First-principles data

orthorhombic TaCoB₂ [Pnma] by DFT-r2SCAN → volume per atom 9 A^3/atom
monoclinic LuBiO₄ [P2/c], Mo-on-Bi substitution by a hydrogen-like model (on r2SCAN's band mass) (remark: a hydrogen-like estimate) → donor ionisation energy E_C − E_D calculated with HSE06 0.00 eV, deepest defect level from the nearest band edge (HSE06) 0.00 eV
Hf2Nb2C3 [R-3m], (0001) surface by DFT-r2SCAN → vacuum work function 4.7 eV
trigonal Ca₃La₂YAg₃F₁₈ [P3] by PBE0 → net magnetization 0.0 μ_B/atom
pyrite-type MgSe₂ by an optimally tuned hybrid (PBE-based) → tuned short-range exact-exchange admixture 34.1 %, spread Ω of the Wannier function used in the optimal tuning 2.28 Å²
tetragonal HfCrAl₆ [P4/mmm] by DFT-r2SCAN → net magnetization 0.0 μ_B/atom
monoclinic sodium dihydrogen phosphide [C2/c] by DFT-HSE06 → calculated electronic band gap 3.1 eV
tetragonal K₄Nb₃O₁₀ [I4/mmm] by DFT-r2SCAN → volume per atom 14 A^3/atom
cubic VMnCoGa [F-43m], no spin by DFT-r2SCAN → calculated electronic band gap 0.1 eV
tetragonal KMgBi [P4/nmm] by DFT-r2SCAN → volume per atom 34 A^3/atom
kesterite-type Cu₂ZnSiTe₄ by DFT-r2SCAN → volume per atom 27 A^3/atom
ilmenite-type ZnTiO3 [R-3] by HSE06 with spin-orbit coupling → calculated electronic band gap 4.8 eV [observed: band gap = 3.1 eV]
monoclinic ordered Hf₀.₅Zr₀.₅S₃ [Pm] by the study of doping limits (r2SCAN+rVV10, against HSE06's band edges) → E_CBM − E_pin for n-type doping -0.61 eV, p-type pinning level E_pin − E_VBM -0.37 eV
orthorhombic bismuthyl nitrate [Aem2] by DFT-r2SCAN → net magnetization 0.0 μ_B/atom
monoclinic LaC₂IO₆ [C2/c] by DFT-HSE06 → calculated electronic band gap 3.9 eV
triclinic Cu₃Mo₂O₉ (121) [P-1] by RPBE (remark: relaxed again to a b axis 12% longer than its try's) → O adsorption energy (RPBE) 3.41 eV